First-principles data

| compound | symmetry | method | shortest Bi–Se bond length [Å] | shortest Sr–Se bond length [Å] |
|---|---|---|---|---|
| SrBi2Se4 | R-3m, #166 | r²SCAN+rVV10 | 2.86 | 3.07 |